Calculated properties

At the PET-MAD-S 1.6+D3(BJ) (machine-learned potential) level, the (11$\bar{2}$0) surface of Cd$_{2}$PCl (P3m1) (8.6 Å film) shows a surface energy γ of 0.35 J m-2.
According to AM05, the (100) surface of WTiO$_{4}$ (I$\bar{4}$m2) (7.8 Å film) (remark: doubtful: it includes the strain energy of another functional's geometry) has a surface energy γ of 0.95 J m-2.
At the PET-MAD-S 1.6 (machine-learned potential) level, the (001) surface of rock salt silver chloride (16.3 Å film) shows a surface energy γ of 0.20 J m-2.
At the GGA-PBEsol level, the (100) surface of manganese aluminum boride MAB phase (7.2 Å film) shows a surface energy γ of 3.55 J m-2.
At the vdW-DF2 level, the (11$\bar{2}$0) surface of wurtzite zinc sulphide (3.8 Å film) shows a surface energy γ of 0.42 J m-2.
According to GGA-PBEsol, the (110) surface of Heusler FeCo$_{2}$Ge (Fm$\bar{3}$m) (8.0 Å film) has a surface energy γ of 1.88 J m-2.
At the GGA-PBE level, the (11$\bar{2}$0) surface of InBP$_{2}$ (R3m) (3.7 Å film) shows a surface energy γ of 0.10 J m-2.
At the vdW-DF-cx level, the (111) surface of TiAl$_{2}$ (Fm$\bar{3}$m) (14.2 Å film) (remark: doubtful: it includes the strain energy of another functional's geometry) shows a surface energy γ of 0.61 J m-2.
At the SevenNet-0 (machine-learned potential) level, the (100) surface of GeSc$_{2}$Se$_{2}$Te$_{2}$ (Imm2) (8.3 Å film) shows a surface energy γ of 0.15 J m-2.
At the GGA-PBE level, the (11$\bar{2}$0) surface of NbSiC$_{2}$ (R3m) (9.6 Å film) (remark: doubtful: it includes the strain energy of another functional's geometry) shows a surface energy γ of 1.69 J m-2.
According to rSCAN, the (100) surface of Be$_{2}$CaGe$_{2}$ (P4/nmm) (3.9 Å film) (remark: doubtful: it includes the strain energy of another functional's geometry) has a surface energy γ of 0.92 J m-2.
According to GGA-PBEsol, the (010) surface of ordered Ge$_{0.5}$Sn$_{0.5}$O$_{2}$ (Cmmm) (13.3 Å film) has a surface energy γ of 1.08 J m-2.
According to GGA-PBEsol, the (100) surface of ZnMg$_{5}$O$_{6}$ (C2/m) (19.0 Å film) has a surface energy γ of 0.98 J m-2.
At the r²SCAN+D3(BJ) level, the (11$\bar{2}$0) surface of IGZO (InGaZnO$_{4}$) (R3m) (4.9 Å film) (remark: doubtful: the cells may differ in a second way, such as a distortion that only some of them made, so their differences needn't come from the stated change) shows a surface energy γ of 1.53 J m-2.
At the MACE-MPA-0 (machine-learned potential) level, the (001) surface of Ni (Fm-3m) (8.7 Å film) shows a surface energy γ of 3.28 J m-2. In experiments on Ni (Fm-3m), the mean surface energy is 1.94 J/m² (at melting point, in vacuum, zero creep).
According to GGA-PBEsol, the (11$\bar{2}$0) surface of Ni$_{2}$Fe$_{2}$AsP (R$\bar{3}$m) (7.4 Å film) has a surface energy γ of 1.51 J m-2.